Simulation summary

hybrid DFT (HSE06) run on monoclinic HfO2, lanthanum incorporated on the hafnium sublattice next to lutetium incorporated on the hafnium sublattice, charge -1, spin 1/2, about C1 symmetry, nucleus: O with 1 O at 2.13 Å, 3 Hf at 2.19 to 2.21 Å and 1 Lu at 2.47 Å, 2.13 Å from the atom with the most spin (remark: this charge is never the stable one) finished: p-projected spin magnetization within the atom's PAW sphere = 0.340 electrons
hybrid DFT (HSE06) run on θ-Al2O3 [C2/m], nitrogen incorporated on the oxygen sublattice next to an aluminum vacancy, charge -3, spin 1/2, on the Al site with 4 O at a mean 1.77 Å and the O site with 3 Al at a mean 1.83 Å, about Cs symmetry, nucleus: O with 4 Al at 1.78 to 2.06 Å, 2.56 Å from the atom with the most spin finished: p-projected spin magnetization within the atom's PAW sphere = 0.014 electrons
hybrid DFT (HSE06) run on α-quartz SiO2, carbon incorporated on the oxygen sublattice next to a sodium interstitial, charge 0, spin 1/2, about C1 symmetry, nucleus: O with 2 Si at 1.60 Å, 2.79 Å from the atom with the most spin finished: p-projected spin magnetization within the atom's PAW sphere = 0.014 electrons
hybrid DFT (HSE06) run on AlN, carbon incorporated on the nitrogen sublattice next to gallium incorporated on the aluminum sublattice, charge 0, spin 1/2, about C1 symmetry, nucleus: N with 4 Al at 1.89 to 1.91 Å, 3.11 Å from the atom with the most spin finished: p-projected spin magnetization within the atom's PAW sphere = 0.036 electrons
hybrid DFT (HSE06) run on tetragonal SrTiO3 [I4/mcm], Tc on Ti's site, charge +2, spin 1/2, about C1 symmetry, nucleus: O with 1 Tc at 1.97 Å, 1 Ti at 1.98 Å and 2 Sr at 2.71 to 2.75 Å, 1.97 Å from the atom with the most spin (remark: some of the distortion may be the host's own) finished: p-projected spin magnetization within the atom's PAW sphere = 0.039 electrons
hybrid DFT (HSE06) run on monoclinic ZrO2 [P2_1/c], sulfur incorporated on the oxygen sublattice, charge +3, spin 1/2, on the O site with 3 Zr at a mean 2.09 Å, about C1 symmetry, nucleus: O with 4 Zr at 2.12 to 2.31 Å, 2.89 Å from the atom with the most spin (remark: this charge is never the stable one) finished: p-projected spin magnetization within the atom's PAW sphere = 0.018 electrons
hybrid DFT (HSE06) run on cubic BN, zinc incorporated on the boron sublattice, charge 0, spin 1/2, about C3v symmetry, nucleus: N with 3 B at 1.53 Å and 1 Zn at 1.86 Å, with the most spin finished: p-projected spin magnetization within the atom's PAW sphere = 0.301 electrons
hybrid DFT (HSE06) run on ZrHfO4 [Pc], chromium incorporated on the hafnium sublattice, polar orthorhombic phase, Hf and Zr in alternate (001) planes, charge -1, spin 3/2, about C1 symmetry, nucleus: O with 1 Cr at 1.94 Å and 2 Zr at 2.02 to 2.17 Å, 1.94 Å from the atom with the most spin finished: p-projected spin magnetization within the atom's PAW sphere = -0.006 electrons
hybrid DFT (HSE06) run on GaN, molybdenum incorporated on the gallium sublattice, charge +2, spin 1/2, about Cs symmetry, nucleus: N with 1 Mo at 1.91 Å and 3 Ga at 2.01 to 2.05 Å, 1.91 Å from the atom with the most spin, mean of 2 alike finished: p-projected spin magnetization within the atom's PAW sphere = 0.004 electrons